| Crystal | Symmetry | Theory | ρ [g/cc] | Decomposition energy ΔE_d (compound minus competing phases) [meV atom⁻¹] | Cohesion energy [eV per atom] |
|---|---|---|---|---|---|
| MnNaF4 | P21/c | r²SCAN | 3.33 | -25 | 4.26 |